Calculated properties

According to B3LYP-D4/C-PCM, the aqueous cleavage of the Zn-S bond of Zn(OH)(H2O)2-SH (a cluster model of ZnS) by H3PO4 (3 further explicit waters, etchant at 1 mol/L, a path on which the metal first binds the new group) (remark: this method missed its lab check; the metal has fewer neighbors than in many solids, so may react far more easily than its film; the metal may hold too few waters; ωB97M-V's barriers on metals are below measured ones) has a Gibbs energy rise at 25 °C (between the two points that set ωB97M-V's barrier) of 64.8 kJ/mol.
At the B3LYP-D4/C-PCM level, the hydrolytic cleavage by H₃O⁺(aq) of the Si–O bond in Si(OH)₃-OSi(NH₂)₃ (a molecular model of SiO_xN_y) (3 additional explicit H₂O, etchant at 1 mol L⁻¹, associative reaction path) (remark: this method missed its lab check) shows a Gibbs energy rise at 25 °C (between the two points that set ωB97M-V's barrier) of 107.3 kJ/mol.
According to B3LYP-D4/C-PCM, Si-H bond cleavage in SiH(SiH₃)₂-H (Si cluster model) by aqueous HF (6 additional explicit H₂O, etchant at 1 mol L⁻¹, associative reaction path) (remark: this method missed its lab check) has a Gibbs energy rise at 25 °C (between the two points that set ωB97M-V's barrier) of 100.2 kJ/mol.
At the B3LYP-D4/C-PCM level, the aqueous cleavage of the In-O bond of In(OH)2(H2O)-OSi(OH)3 (a cluster model of a silicate of In) by H2O2 (keeping its O-O bond) (3 further explicit waters, etchant at 1 mol/L, a path on which the metal first binds the new group) (remark: this method missed its lab check; a structure keeps a stray imaginary mode; the metal has fewer neighbors than in many solids, so may react far more easily than its film; the metal may hold too few waters; ωB97M-V's barriers on metals are below measured ones; forms with a further bridge, which can be much lower, were left out) shows a Gibbs energy rise at 25 °C (between the two points that set ωB97M-V's barrier) of 36.8 kJ/mol.
According to B3LYP-D4/C-PCM, Si-C oxidation in Si(OH)F₂-CH₂SiH₃ (SiC or SiCO cluster model) by peroxyethanoic acid, aqueous (3 additional explicit water molecules, 1 M etchant, stepwise oxidation) (remark: this method missed its lab check) has a Gibbs energy rise at 25 °C (between the two points that set ωB97M-V's barrier) of 109.8 kJ/mol.
At the B3LYP-D4/C-PCM level, the aqueous cleavage of the Ge-Si bond of Ge(SiH3)2(OH)-SiH3 (a cluster model of SiGe) by F⁻ with NH4⁺ (3 further explicit waters, etchant at 1 mol/L, its parts already together, direct path with no adduct) (remark: this method missed its lab check; rough, as its top isn't a saddle; ωB97M-V's barriers for Ge and SiGe are far above those from measured etch rates) shows a Gibbs energy rise at 25 °C (between the two points that set ωB97M-V's barrier) of 159.0 kJ/mol.
According to B3LYP-D4/C-PCM, the aqueous cleavage of the Si-Si bond of SiH(OSiH3)2-SiH3 (a cluster model of silicon's native oxide) by water (helped by H3PO4) (3 further explicit waters, etchant at 1 mol/L, associative path) (remark: this method missed its lab check) has a Gibbs energy rise at 25 °C (between the two points that set ωB97M-V's barrier) of 120.0 kJ/mol.
According to B3LYP-D4/C-PCM, acid hydrolysis of the Ge-Ge bond of GeH₂(OH)-GeH₃ with H₃O⁺ in aqueous solution (germanium cluster model) (3 additional explicit water molecules, 1 M etchant, direct pathway without adduct formation) (remark: this method missed its lab check; probably too high, as the hydronium must stay beside the bond; ωB97M-V's barriers for Ge and SiGe are far above those from measured etch rates) has a Gibbs energy rise at 25 °C (between the two points that set ωB97M-V's barrier) of 184.4 kJ/mol.
At the B3LYP-D4/C-PCM level, the breaking of the Si-N bond by OH⁻(aq) in SiN_x modeled as the cluster Si(OH)₃-NHSiH₃ (4 additional explicit H₂O, etchant at 1 mol L⁻¹, associative reaction path) (remark: this method missed its lab check; ωB97M-V's Si-N barriers are far below those from measured etch rates) shows a Gibbs energy rise at 25 °C (between the two points that set ωB97M-V's barrier) of 81.0 kJ/mol.
According to B3LYP-D4/C-PCM, aqueous-phase rupture of the Ge–Si linkage in Ge(SiH₃)₃-SiH₃, a cluster mimicking SiGe, by OH⁻ in the presence of N(CH₃)₄⁺ (3 additional explicit water molecules, 1 M preassociated etchant, direct pathway without adduct formation) (remark: this method missed its lab check; ωB97M-V's barriers for Ge and SiGe are far above those from measured etch rates) has a Gibbs energy rise at 25 °C (between the two points that set ωB97M-V's barrier) of 130.4 kJ/mol.
At the B3LYP-D4/C-PCM level, the aqueous cleavage of the Si-O bond of Si(NH2)2(OH)-OSiH3 (a cluster model of silicon oxynitride) by HF with HCl (3 further explicit waters, etchant at 1 mol/L, its parts already together, associative path) (remark: this method missed its lab check; probably overstates the barrier, as another protonated group would leave first; another path, with a much lower barrier, may be taken instead) shows a Gibbs energy rise at 25 °C (between the two points that set ωB97M-V's barrier) of 41.4 kJ/mol.